Calculated properties

HSE06+D3(BJ) run on (110)-oriented 3C-SiC surface, slab thickness 9.2 Å, H-passivated finished: E_vac − E_CBM = 2.77 eV
DFT (r2SCAN) run on Hf2GaSb3 [P-4m2, no. 115], tungsten substitutional on hafnium, W doping level: 25% finished: mean density of states in a window of roughly ±0.4 eV centred on EF = 0.346 states/eV per atom
PBE0@PBE run on (100)-oriented ZrO2 surface [P4_2/nmc, no. 137], 3.6 Å thick film finished: theoretical minimum direct band gap = 6.231 eV; vs lab value: ZrO2 (tetragonal, P42/nmc): smallest direct gap = 5.87 eV (film, nanostructure, 5 nm layers in Al2O3 nanolaminate, Al2O3 absorption subtracted, optical transmission and reflection)
r²SCAN+rVV10 run on ordered AlGaMg0.5Zn0.5O4 [Imm2, no. 44] finished: formation energy from the elements = -2.68 eV/atom
PET-OMat-S (machine-learned potential) run on CoCuGe2 [Pmn2_1, no. 31] finished: formation energy from the elements = -0.05 eV/atom
hybrid DFT (HSE06) run on (11-20)-oriented ordered Mg0.5Cd0.5S0.5Se0.5 surface [R3m, no. 160], 6.2 Å thick film finished: valence band maximum below the vacuum level = 6.60 eV
DFT (PBEsol) run on YAlO3 [R-3c] finished: lattice parameter a = 5.257 Å, cell length c = 12.60 Å, D_calc = 5.417 g/cc, avg. NN distance rNN = 1.956 Å, mean bond length at the Y site for 3-fold coordination = 2.230 Å; vs lab value: YAlO3 (orthorhombic, Pnma): density = 5.35 g/cm³ (single crystal, undoped)
vdW-DF-cx run on half-Heusler TiCoSb finished: theoretical band-gap energy = 1.11 eV